Simulation summary

amorphous Ga2O3, O atom (bonded to 3 Ga at 1.83 to 2.02 Å), pristine structure from quench run 1 by r2SCAN with semicore states (remark: such values missed their lab check; a learned potential made the glass) -> oxygen-17 quadrupolar coupling C_Q 4.97 MHz
amorphous InGaZnO_x (In/Ga/Zn molar ratio 4/2/3), O atom (bonded to 2 In and 2 Zn at 1.92 to 2.20 Å), pristine structure from quench run 1 by LAK on r2SCAN geometries (remark: such values missed their lab check; a learned potential made the glass) -> oxygen-17 quadrupolar coupling C_Q 2.81 MHz